DFT results

Compound & Theory & r(F–Si) within the adsorbate [Å] & r(Si–Cl) within the adsorbate [Å] \\
\hline
SiCl3F adsorbed on Ni/Si-terminated NiSi(010) (axes b < a < c) & rev-vdW-DF2 & 1.59 & 2.03 \\